Calculated properties

monoclinic Zn2FeScO5 (C2/m) by r2SCAN+U -> total magnetic moment per atom 0.0 Bohr magnetons per atom
hexagonal ScHf2O6 (P-62m) by GGA-PBEsol -> total magnetic moment per atom 0.0 Bohr magnetons per atom
rhombohedral Hf2ON2 (R-3m) by HSE06 -> total magnetic moment per atom 0.0 Bohr magnetons per atom
CuHfF2 (P2/c) by r²SCAN (remark: the magnetic order is undecided) -> total magnetic moment per atom 0.0 Bohr magnetons per atom